B1 ZnO (110) surface, 10.7 Å slab
functional: r²SCAN+D3(BJ)
conduction band minimum below the vacuum level: 4.9 eV
experiment: ZnO (P63mc): electron affinity = 4.35 eV (approximate)

Hf$_2$CN (C2/m), neutral C$_{\mathrm{i}}$, supercell size: 32 atoms
functional: GGA-PBE
N(E) within ~0.4 eV of E$_F$: 0.204 states/eV per atom

ordered Ba$_{0.5}$Sr$_{0.5}$TiO$_3$ (Amm2)
functional: GGA-PBE
calculated maximum gap around the Fermi energy: 1.952 eV
calculated energy of the lowest unoccupied state relative to the highest occupied state: 1.952 eV
experiment: Ba0.5Sr0.5TiO3 (alloy, Pm-3m): optical gap = 3.96 eV (film)

half-Heusler MnPtSb (110) surface, 11.0 Å slab
functional: GGA-PBE
surface energy per unit area: 1.0 J/m²

Pt$_3$NiSi$_4$ (Pm)
functional: GGA-PBEsol
lattice parameter a: 5.461 angstrom
b-axis lattice constant: 3.527 angstrom
unit-cell parameter c: 5.877 angstrom
lattice angle β of the conventional cell: 90.23 °

AgCuIn$_4$ (I422)
functional: rSCAN
N(E) within ~0.4 eV of E$_F$: 0.345 states/eV per atom

TaMoN2 (P-3m1)
functional: GGA-PBE
lowest zone-center optical phonon frequency (negative if imaginary): 163.3 cm-1

TiGe$_2$O$_6$ (C2)
functional: HSE
calculated direct gap E$_g$,dir: 5.955 eV